crystal  case  method  remark  log10 of the uptake rate ratio of Cu(111) to SiOCH at 150 °C  log10 of the uptake rate ratio of Cu(111) to SiOCH at 250 °C  log10 of the uptake rate ratio of Cu(111) to SiOCH at 350 °C
bare Cu(111) versus methylated amorphous SiO2 (a model of SiOCH), with 2.8 Si-CH3 and 1.4 OH per nm²  initial uptake of bis(cyclopentadienyl)ruthenium after the inhibitor acetylacetone (enol) (100 Pa; a layer with a one-molecule gap in each cell wherever it stays), precursor at 10 Pa  transition-state theory on rev-vdW-DF2//r2SCAN+rVV10 (no better than guessing on published processes)  this method missed its lab check on sticking probabilities; first steps on ideal surfaces, not a film's selectivity; one patch of a glass that a learned potential made; the slab may have a lower form; this approach missed its lab check on selectivity; uptake on Cu(111) is rough; uptake on SiOCH may be too low  14.1  10.6  8.5